## thermal ALD of NiSi on Ni/Si-terminated NiSi(111) from Ni(dmap)2, then Si3H8, doses: 10 Pa for 2 s then 100 Pa for 10 s, with 5 s purges, dmap: 1-dimethylamino-2-propoxide
a mean-field microkinetic model on optB88-vdW//rev-vdW-DF2 (worse than guessing on published processes) results
remark: this model missed its lab check; the precursor already loosens a ligand as it lands; the model has no sink for the precursor's carbon, so any that stays limits growth; saturation is unsure, as dense layers rebuild the surface; no growth of NiSi, with solid C favoured; that may be false, as this functional puts deposition too far uphill; not yet steady
net Ni GPC at 200 °C: 0.0081 atoms/nm²
net Si GPC at 200 °C: 0.016 atoms/nm²

## thermal ALD of Ni2Si on Ni-terminated δ-Ni2Si(100) (axes b < a < c) from Ni(Me-amd)2, then SiH3N(CH3)2, doses: 10 Pa for 2 s then 100 Pa for 10 s, with 5 s purges, Me-amd: N,N'-dimethylacetamidinate
a mean-field microkinetic model on RPBE//rev-vdW-DF2 (worse than guessing on published processes) results
remark: this model missed its lab check; growth from the precursor alone may be false; the precursor already loosens a ligand as it lands; the model has no sink for the precursor's carbon, so any that stays limits growth; saturation is unsure, as dense layers rebuild the surface; unlimited, CVD-like growth from an endless supply of gas, off the film's composition
net Ni GPC at 200 °C: 160000 atoms/nm²
net Si GPC at 200 °C: 3300 atoms/nm²

## Ni(CO)4/SiH3CH3 thermal ALD of NiSi2 (Ni(CO)4 dosed first) on Si-terminated NiSi2(111), doses: 10 Pa for 2 s then 100 Pa for 10 s, with 5 s purges
a mean-field microkinetic model on RPBE//rev-vdW-DF2 (worse than guessing on published processes) results
remark: this model missed its lab check; growth from the precursor alone may be false; the model has no sink for the precursor's carbon, so any that stays limits growth; saturation is unsure, as dense layers rebuild the surface; no growth of NiSi2; that may be false, as this functional puts deposition too far uphill
net Ni GPC at 100 °C: 0.00 atoms/nm²
net Si GPC at 100 °C: 0.00 atoms/nm²
net Ni GPC at 200 °C: 0.00 atoms/nm²
net Si GPC at 200 °C: 0.00 atoms/nm²
net Ni GPC at 300 °C: 0.00 atoms/nm²
net Si GPC at 300 °C: 0.00 atoms/nm²